Computed values

* Si3N4 on Si(001), N atom (bonded to 3 Si at 1.65 to 1.78 Å; 2.8 Å from the defect's centre; 3.7 Å into the amorphous Si3N4 from the other interface) at an N vacancy (charge +1; 4.3 Å into the amorphous Si3N4 from the interface) in a stack: PBEsol ΔSCF on HSE06 geometries (remark: atoms' shifts narrowly missed their lab check; one small model of the interface) ΔBE(N 1s) vs. the interior mean of defect-free amorphous Si3N4 1.29 eV, N 1s ΔBE (initial-state part, ref. mean BE inside a-Si3N4 without the defect) 1.44 eV, N 1s binding energy shift arising from final-state effects, relative to the average line inside the amorphous Si3N4 in the absence of the defect -0.15 eV
* near-interfacial V_O defect with one H atom added, a-HfO2 on a-In2O3, at a depth of 0.6 Å in amorphous In2O3 from interface 1: HISS (remark: one site in one model; includes a wider rearrangement of the stack; a lower structure may be missing; the passivant doesn't stay bonded at the defect; its depth differs with its charge; not checked against measurements) dissociation energy for release of a free H atom, defect charge q = +2 in both initial and final states 1.70 eV, hydrogen binding energy (positive when bound, relative to the free atom) for E_F at the top of the valence band of amorphous In2O3 6.01 eV, energy released on binding a free H atom, with the Fermi level at mid-gap of amorphous In2O3 4.53 eV, energy gain on capture of a free H atom (positive if bound), Fermi level at the a-In2O3 conduction band minimum 3.05 eV
* α-cristobalite SiO2(101) surface with 4.9 single silanol groups per nm², band of the bend of OH bonded to Si (mixed with the Si-O stretch of OH bonded to Si; one mode per cell) at the reacting site before the step O-MoCl4* + N2H4 → O-MoCl3(NHNH2)* + HCl (earlier: MoCl5 binds at O-H and loses Cl as HCl), cell area 1.6 nm²: r2SCAN+rVV10 share of the assigned vibration in the band 49 %
* Si2H6* dissociation to SiH3SiH2* + H* on the Ti5Si3(0001) surface exposing both Si and Ti: RPBE//rev-vdW-DF2 (remark: not checked against measurements; the program warned about an electronic state) reaction energy with each species adsorbed separately -1.13 eV
* atom of molybdenum in place of silicon at the coincidence boundary between the Si-terminated (111) face of CoSi2 and (0001)-oriented β-Si3N4, interfacial solute density of one atom per 0.49 nm², 4:1 surface cells in coincidence at 0°, Si3N4 side strained by -1.2% and -1.2%: RPBE (remark: the same calculation in r2SCAN missed its lab check; an idealized interface, with no sites tried inside the Si3N4; depends on the coverage, as the cell is narrow; the fracture surfaces are metastable) Rice-Wang ΔW_sep per solute, solute retained on the cleaved CoSi2 surface (< 0 embrittling) -0.25 eV
* cubic indium phosphide (F-43m), cleavage fracture on (111) planes, cut with steps, periodic cell with sides 8.35 and 8.35 Å and included angle 60°: PBEsol on rescaled r2SCAN geometries (remark: not checked against measurements; may depend on the slab's thickness) relaxed cleavage energy (sum over both faces, most stable structure found in r2SCAN) 1.668 J/m^2
* gas-phase oxidative addition of SiH4 to IrCl(CO)2 to form IrH(SiH3)Cl(CO)2: ωB97M-V//ωB97X-D3(BJ) (remark: this method missed its lab check on transition metals' reaction enthalpies) reaction Gibbs free energy (T = 400 °C, p = 1 bar) -26.2 kJ mol⁻¹
* the gas-phase ligand exchange Nb(CH3)3Cl2 + SiH3N(CH3)2 → Nb(N(CH3)2)(CH3)3Cl + SiH3Cl: transition-state theory with Eckart tunneling on ωB97M-V//ωB97X-D3(BJ) (remark: not checked against measurements) log₁₀[k_∞(100 °C)/(cm³ molec⁻¹ s⁻¹)] -25.4, log₁₀[k_∞(200 °C)/(cm³ molec⁻¹ s⁻¹)] -23.5, log₁₀[k_∞(300 °C)/(cm³ molec⁻¹ s⁻¹)] -22.2, log₁₀[k_∞(400 °C)/(cm³ molec⁻¹ s⁻¹)] -21.2